Compound  Space group  Functional  TDDFT absorption depth at 30.4 nm [nm]  TDDFT absorption depth at 58.4 nm [nm]  R(30.4 nm) from TDDFT [%]  R(58.4 nm) from TDDFT [%]  Optical penetration depth at 30.4 nm divided by that at 58.4 nm
cubic ordered LiBr0.25Cl0.75  Pm-3m  LDA  308.4  11.2  0.26  10.9  27.4